We ran MACE-MPA-0 (machine-learned potential) on AuNaTe2 (C2/m) (remark: doubtful: it relaxed to a cell whose proportions differ from the given one's by over 8%) and found that its lowest optical phonon at the zone centre (negative if imaginary) is 53.49 cm⁻¹.

When ZnFe6Si (R-3m) is calculated with PET-OMat-S (machine-learned potential), the lowest optical phonon at the zone centre (negative if imaginary) is 136.3 cm⁻¹.

When YNa2SbO4 (P2/m) is calculated with PBEsol, the lowest optical phonon at the zone centre (negative if imaginary) is -153.4 cm⁻¹, the mean electronic relative permittivity is 4.804 and the long-wavelength refractive index (mean over directions) is 2.192.

When HfGe2Si3N8 (Cc) is calculated with PET-MAD-S 1.6 (machine-learned potential), the lowest optical phonon at the zone centre (negative if imaginary) is 91.23 cm⁻¹.

When Zr2RuSi3 (P63/mmc) is calculated with SevenNet-0 (machine-learned potential), the lowest optical phonon at the zone centre (negative if imaginary) is 65.59 cm⁻¹.

When NiCo5Al2 (I4/mmm) is calculated with LDA, the lowest optical phonon at the zone centre (negative if imaginary) is 53.43 cm⁻¹.

We ran MACE-MPA-0 (machine-learned potential) on GaNi2W (P4/mmm) and found that its lowest optical phonon at the zone centre (negative if imaginary) is 100.9 cm⁻¹.

We ran PET-MAD-S 1.6 (machine-learned potential) on Al2Tl4Ca3 (C2/m) and found that its lowest optical phonon at the zone centre (negative if imaginary) is 32.97 cm⁻¹.

We ran SevenNet-l3i5 (machine-learned potential) on Al2Ir2Fe2CrTi (P-4m2) (remark: not the ground state) and found that its lowest optical phonon at the zone centre (negative if imaginary) is 93.65 cm⁻¹.

When CoTeI (P21/m) is calculated with rev-vdW-DF2, the lowest optical phonon at the zone centre (negative if imaginary) is 86.78 cm⁻¹.

When Cs2U2O7 (C2/m) (+2.25% biaxial strain in the (001) plane, other dimensions held) is calculated with r2SCAN, the lowest optical phonon at the zone centre (negative if imaginary) is 37.83 cm⁻¹, the mean electronic relative permittivity is 3.650 and the long-wavelength refractive index (mean over directions) is 1.910.

When CdZnAg2Pd4 (P4/mmm) is calculated with PET-MAD-S 1.6 (machine-learned potential), the lowest optical phonon at the zone centre (negative if imaginary) is 73.77 cm⁻¹.

When ZnHg2MgS4 (R3m) is calculated with PBEsol, the lowest optical phonon at the zone centre (negative if imaginary) is 21.78 cm⁻¹.

We ran EAM (force field) on Ni3Pt2Co2 (Cm) and found that its lowest optical phonon at the zone centre (negative if imaginary) is 82.60 cm⁻¹.

We ran HSE06+D3 on CS2 (P42/mnm) and found that its lowest optical phonon at the zone centre (negative if imaginary) is 37.08 cm⁻¹.

When ZnRh2Hf2 (P4/mbm) is calculated with PET-OMat-S (machine-learned potential), the lowest optical phonon at the zone centre (negative if imaginary) is -84.28 cm⁻¹.